{"formula": "Ca₂CuSbO₄", "sg": "No. 123", "xc": "DFT-PBE", "electronic density of states near the Fermi level (within about 0.2 eV) [states/eV per atom]": 0.222}
{"formula": "CoPt₂NiSi₄", "sg": "No. 6", "case": "(001)-plane biaxial strain: +1.5%", "xc": "DFT (LDA)", "electronic density of states near the Fermi level (within about 0.2 eV) [states/eV per atom]": 0.309}
{"formula": "Ba2TiWO6", "sg": "P4/mmm", "xc": "DFT-PBE", "electronic density of states near the Fermi level (within about 0.2 eV) [states/eV per atom]": 0.281}
{"formula": "GaAlB₂P₄", "sg": "No. 25", "xc": "DFT-PBEsol", "electronic density of states near the Fermi level (within about 0.2 eV) [states/eV per atom]": 0.289}
{"formula": "YRu₂P₂", "sg": "No. 139", "xc": "DFT-PBE", "electronic density of states near the Fermi level (within about 0.2 eV) [states/eV per atom]": 0.385, "unscreened plasma energy averaged over polarisation directions [eV]": 4.161, "in-plane Drude plasma frequency [eV]": 3.575, "bare c-axis plasma frequency ωp,c [eV]": 5.137, "direction-averaged ρλ [10⁻¹⁶ Ω m²]": 16.30, "resistivity–mean free path product in the basal plane [10⁻¹⁶ Ω m²]": 20.28}
{"formula": "Ti₂Mo₂C₃", "sg": "No. 160", "case": "+2% biaxial (0001) strain at constant perpendicular cell length", "xc": "DFT-PBE", "electronic density of states near the Fermi level (within about 0.2 eV) [states/eV per atom]": 0.593, "strain energy per atom [meV per atom]": 16.45, "avg. in-plane stress (+ = tension) [GPa]": 10.68}
{"formula": "Sn₃SiC₂", "sg": "No. 156", "xc": "r2SCAN+rVV10", "electronic density of states near the Fermi level (within about 0.2 eV) [states/eV per atom]": 0.269}
{"formula": "TaAsBr", "sg": "No. 160", "case": "under an applied pressure of 1 GPa", "xc": "r2SCAN+rVV10", "remark": "doubtful: the average over energy may be far from the value at the Fermi level itself, and can even change the other way", "electronic density of states near the Fermi level (within about 0.2 eV) [states/eV per atom]": 0.479}
{"formula": "Mo2ReS5Se", "case": "sheet, +1% uniaxial strain along a shortest lattice vector", "xc": "DFT-PBE", "electronic density of states near the Fermi level (within about 0.2 eV) [states/eV per atom]": 0.432, "strain energy per atom [meV per atom]": 0.582, "σ2D (uniaxial, tensile positive) [N/m]": 0.805}
{"formula": "IrCo2", "sg": "P-3m1", "case": "+0.8% biaxial strain in the (0001) plane", "xc": "DFT-PBEsol", "electronic density of states near the Fermi level (within about 0.2 eV) [states/eV per atom]": 0.975, "spin polarization near the Fermi level [%]": -20.09, "maximum local spin moment [Bohr magnetons]": 1.659, "strain energy per atom [meV per atom]": 2.642, "avg. in-plane stress (+ = tension) [GPa]": 4.490}
{"formula": "AlB3N3P", "sg": "Pmm2", "xc": "PBE+D3(BJ)", "electronic density of states near the Fermi level (within about 0.2 eV) [states/eV per atom]": 0.217}
{"formula": "AgCu₃Ni₂Sn₂", "sg": "No. 25", "case": "uniaxial strain ε = +0.75% along [100]", "xc": "DFT (r2SCAN)", "electronic density of states near the Fermi level (within about 0.2 eV) [states/eV per atom]": 0.418, "strain energy per atom [meV per atom]": 0.206, "uniaxial stress (tension positive) [GPa]": 0.613}
{"formula": "Cu₃CTe", "sg": "No. 47", "xc": "r2SCAN+rVV10", "electronic density of states near the Fermi level (within about 0.2 eV) [states/eV per atom]": 0.667}
{"formula": "TaAlB₄", "sg": "No. 47", "xc": "WC", "electronic density of states near the Fermi level (within about 0.2 eV) [states/eV per atom]": 0.206}
{"formula": "TaNbAsP", "sg": "Cm", "xc": "DFT (r2SCAN)", "electronic density of states near the Fermi level (within about 0.2 eV) [states/eV per atom]": 0.145}
{"formula": "NbWGeSi3", "sg": "Amm2", "xc": "DFT-PBE", "electronic density of states near the Fermi level (within about 0.2 eV) [states/eV per atom]": 0.267}
{"formula": "CaF2-type nickel disilicide", "xc": "SCAN", "electronic density of states near the Fermi level (within about 0.2 eV) [states/eV per atom]": 0.282, "average band velocity magnitude at EF [10⁵ m/s]": 6.920}
{"formula": "PtPbSeTe", "sg": "No. 123", "xc": "DFT-PBEsol", "electronic density of states near the Fermi level (within about 0.2 eV) [states/eV per atom]": 0.417, "Hill-averaged shear modulus GH [GPa]": 31.57, "Young's modulus (Voigt–Reuss–Hill average) [GPa]": 83.84, "second-order elastic constant C11 [GPa]": 139.8, "second-order elastic constant C12 [GPa]": 99.48, "second-order elastic constant C13 [GPa]": 19.94}
{"formula": "HfNbTi₂Si₄", "sg": "No. 47", "case": "(001)-plane biaxial strain: +1%", "xc": "DFT-PBEsol", "electronic density of states near the Fermi level (within about 0.2 eV) [states/eV per atom]": 0.573, "strain energy per atom [meV per atom]": 1.418, "avg. in-plane stress (+ = tension) [GPa]": 1.504}
{"formula": "Hf₃Pd", "sg": "No. 194", "case": "under an applied pressure of 5 GPa", "xc": "PW91", "electronic density of states near the Fermi level (within about 0.2 eV) [states/eV per atom]": 1.049}
{"formula": "Ir3Te5Se", "sg": "Cm", "case": "+1.6% biaxial strain in the (010) plane", "xc": "DFT (LDA)", "electronic density of states near the Fermi level (within about 0.2 eV) [states/eV per atom]": 0.211}
{"formula": "Au", "sg": "Fm-3m", "xc": "DFT (LDA)", "electronic density of states near the Fermi level (within about 0.2 eV) [states/eV per atom]": 0.280, "average band velocity magnitude at EF [10⁵ m/s]": 13.46, "Hill-averaged shear modulus GH [GPa]": 25.46, "Young's modulus (Voigt–Reuss–Hill average) [GPa]": 73.25, "second-order elastic constant C11 [GPa]": 216.7, "second-order elastic constant C12 [GPa]": 189.2, "measured": "shear modulus = 28 GPa (fcc, 293 K), Young's modulus = 81 GPa (hard), C11 = 190 GPa (fcc, 298 K), C12 = 157 GPa (fcc)"}
{"formula": "Hg2Ga2SSe3", "sg": "P3m1", "case": "on the lattice of In2Ga2SSe3", "xc": "PBE+D4", "electronic density of states near the Fermi level (within about 0.2 eV) [states/eV per atom]": 0.570}
{"formula": "CaGa", "sg": "No. 63", "case": "constrained to the CaSi lattice", "xc": "DFT (LDA)", "electronic density of states near the Fermi level (within about 0.2 eV) [states/eV per atom]": 0.728}
{"formula": "TiW", "sg": "P21/m", "case": "+0.5% biaxial strain in the (001) plane", "xc": "DFT (r2SCAN)", "electronic density of states near the Fermi level (within about 0.2 eV) [states/eV per atom]": 1.086, "average band velocity magnitude at EF [10⁵ m/s]": 3.476, "strain energy per atom [meV per atom]": 0.558, "avg. in-plane stress (+ = tension) [GPa]": 1.279}
{"formula": "TiPSe₃", "sg": "No. 148", "xc": "DFT (r2SCAN)", "electronic density of states near the Fermi level (within about 0.2 eV) [states/eV per atom]": 0.305, "spin polarization near the Fermi level [%]": 11.86, "maximum local spin moment [Bohr magnetons]": 0.980}
{"formula": "Mn₂GeO₂", "case": "atomically thin sheet", "xc": "DFT-PBEsol", "electronic density of states near the Fermi level (within about 0.2 eV) [states/eV per atom]": 0.495, "spin polarization near the Fermi level [%]": 27.87, "maximum local spin moment [Bohr magnetons]": 2.731}
{"formula": "ReMoS₄", "sg": "No. 187", "xc": "DFT (LDA)", "electronic density of states near the Fermi level (within about 0.2 eV) [states/eV per atom]": 0.552}
{"formula": "SrMnPb2", "sg": "I4/mmm", "xc": "DFT-PBEsol", "remark": "not the ground state", "electronic density of states near the Fermi level (within about 0.2 eV) [states/eV per atom]": 0.777, "spin polarization near the Fermi level [%]": -13.68, "maximum local spin moment [Bohr magnetons]": 3.806}
{"formula": "PtPd₃CuAl₃", "sg": "No. 99", "xc": "DFT-PBE", "electronic density of states near the Fermi level (within about 0.2 eV) [states/eV per atom]": 0.346}
{"formula": "Mn2PF", "sg": "R-3m", "xc": "DFT (LDA)", "remark": "not the ground state", "electronic density of states near the Fermi level (within about 0.2 eV) [states/eV per atom]": 0.819, "average band velocity magnitude at EF [10⁵ m/s]": 2.762, "spin polarization near the Fermi level [%]": -35.73, "maximum local spin moment [Bohr magnetons]": 3.276}
{"formula": "Ti₂PdAu", "sg": "No. 25", "xc": "DFT (LDA)", "electronic density of states near the Fermi level (within about 0.2 eV) [states/eV per atom]": 1.130, "average band velocity magnitude at EF [10⁵ m/s]": 2.646}